Simulation summary

aqueous reaction in which HF breaks the Sn-O bond of the Sn(CH<sub>3</sub>)<sub>2</sub>(OH)-OSn(OH)<sub>2</sub>CH<sub>3</sub> cluster (a model for a tin-oxo metal oxide resist), 3 extra explicit H2O, [etchant] = 1 M, incoming ligand coordinates to the metal first
functional: ωB97M-V/SMD//B3LYP-D4
remark: this method missed its lab check; the metal has fewer neighbors than in many solids, so may react far more easily than its film; the metal may hold too few waters; ωB97M-V's barriers on metals are below measured ones; forms with a further bridge, which can be much lower, were left out
gas-phase electronic energy component of the Gibbs free energy of activation at 25 °C: 48.1 kJ/mol
implicit-solvent correction to the activation free energy at 25 °C: -1.2 kJ/mol
ZPE correction to the activation free energy at 25 °C: -21.1 kJ/mol
thermal enthalpy contribution to the Gibbs free energy of activation at 25 °C: -2.6 kJ/mol
entropic barrier −TΔS‡ at 25 °C: 5.5 kJ/mol